RPBE//r2SCAN+rVV10 gives the reaction GeH3SiH3(g) → GeH2SiH3* + H* (dissociative adsorption; GeH2SiH3 goes to the Si adatom and H to the Si rest atom) at an adatom and the nearest rest atom (bare Si and bare Si) on clean Si(111)-(2×2) with adatoms (1.54 nm² surface cell) (remark: r2SCAN+rVV10 missed its lab check on barriers) a transition-state energy relative to the adsorbed state of 0.39 eV, a TS energy vs. separated reactants of 0.56 eV, a backward reaction barrier of 2.06 eV and an overall reaction barrier, maximum energy rise from any state to a subsequent state of 0.56 eV.
r2SCAN + one-dimensional multiphonon theory with HSE06 coupling predicts that titanium replacing gallium (Ti_Ga) in beta-gallium oxide (Ga site type: 6 × O at mean 2.00 Å, spin polarization 0 μB at q = +1 and 1 μB at q = 0) (remark: from an extrapolated curve; other routes probably dominate; such values missed their lab check badly, and real capture can be far faster) has an electron-capture cross section of the +1 charge state at 300 K, direct multiphonon process of 4.2e-18 cm².
rev-vdW-DF2 gives the band of the scissor of NH2 bonded to Hf and Si (3 modes per cell) at the reacting site after the step N-H* + HfCl4 → N-HfCl3* + HCl on β-Si3N4(0001) (NH2: 6.0 nm⁻², NH: 6.0 nm⁻²) (cell area 1.5 nm²) (remark: such values missed their lab check in r2SCAN+rVV10; the product may have lower forms) an intensity-weighted average harmonic wavenumber of 1518 cm⁻¹.
ωB97M-V with measured sublimation enthalpies and rev-vdW-DF2's formation energy of the solid predicts that the overall reaction 5 MoO2Cl2(g) + 3 SiCl4(g) + 21 H2(g) ⟶ Mo5Si3(s) + 22 HCl(g) + 10 H2O(g) (remark: this method missed its lab check) has an enthalpy of reaction at 298 K of 0.02 eV.
PBE0-D3(BJ)//ωB97X-D3(BJ) predicts that gaseous TiCl4(PH3) (name: tetrachloro(phosphine)titanium) (remark: not checked against measurements) has an adiabatic electron affinity for forming the anion as weakly bound fragments of 2.75 eV and a VDE of the anion (dissociated into weakly bound fragments) of 3.35 eV.
hybrid DFT (HSE06) predicts that a defect pair of a hydrogen interstitial and magnesium replacing aluminum (H_i–Mg_Al) in theta-alumina (charge -1, spin 1/2, on the Al site with 6 O at a mean 1.93 Å, about C1 symmetry, nucleus: O with 3 Al at 1.76 to 1.82 Å, 2.52 Å from the atom with the most spin) (remark: this charge is never the stable one) has a PAW-sphere p spin population of the atom of 0.030 electrons.
harmonic transition-state theory on RPBE//rev-vdW-DF2 predicts that the elementary step *CH3CH(CH3)NCCH2 → *CH3C(CH3)NCCH2 + *H on the Ni/Si-terminated (010) facet of NiSi in the cell setting with b < a < c has a log10 of the forward rate coefficient in s⁻¹ at 200 °C of 2.3, a log10 of the forward rate coefficient in s⁻¹ at 300 °C of 4.1, a log10 of the forward rate coefficient in s⁻¹ at 400 °C of 5.3, a log10 of the reverse rate constant in s⁻¹ at 300 °C, per site at unit coverages of 5.9 and a reactive sticking coefficient at 300 °C (log10) of -2.9.
DFT (r2SCAN) predicts that oxygen interstitial close to the amorphous HfO2/amorphous InGaZn4O7 interface (1.6 Å into the amorphous HfO2 from interface 2, bonded to 1 O at charge +2, bonded to 1 Hf + 1 In + 2 Zn at charge -2, Fermi level at the VBM of amorphous InGaZn4O7, against O2 molecules) (remark: one site in one model; not checked against measurements) has a defect formation energy E_f for q = 0 of 0.80 eV.
rev-vdW-DF2 predicts that the reaction Ru(cymene)(chd)* + O* → Ru(cyclo[CH2CHCHCHCHCH])(cymene)* + OH* on Ru(0001) precovered with 7.5 O per nm² (1.59 nm² cell, chd: 1,3-cyclohexadiene, cymene: p-cymene) (remark: this method missed its lab check on clean surfaces' barriers; includes a transfer of charge that depends on the cell, and is probably overstated) has an activation barrier from reactants adsorbed at infinite separation of 0.55 eV.
DD-PBE0 on HSE06 geometries gives Se on C's site in C [Fd-3m] (charge -1, spin 1/2, about Cs symmetry, nucleus: C with 4 C at 1.53 to 1.59 Å, 2.7 Å from the atom with the most spin, mean of 2 alike) (remark: this charge is never the stable one; probably depends on the cell's size) a carbon-13 contact hyperfine coupling of 71.4 MHz, a b(¹³C) (where A∥ = a + 2b) of 0.42 MHz and a Voronoi spin population of the atom of 0.015 electrons.
optB88-vdW//rev-vdW-DF2 gives Pt(PF3) adsorbate on the Si-terminated (011) surface of PtSi (axis setting b < a < c) precovered with 12.7 Pt atoms per nm² (surface cell area 1.58 nm²) (remark: the same calculation in rev-vdW-DF2 missed its lab check on clean surfaces; the surface itself rearranges; the layer rearranges into a lower form than its reference; an adsorbed state may be short-lived; the layer is metastable) a formation energy relative to Pt(s), HF(g), PH3(g) and H2(g) of -3.03 eV and a change in adsorbate binding energy from the clean surface (positive = weakened, negative = strengthened) of -0.12 eV.
r2SCAN+rVV10 gives the etch step *TaOCl + *Cl → TaOCl2(g) (the Ta is an adatom, and takes Cl from the terrace) on Ta(110) bearing 3.3 terrace Cl per nm² (1.23 nm² surface cell) (remark: the open-shell product is less sure) a ΔZPE of reaction with the products at infinite separation of -0.03 eV.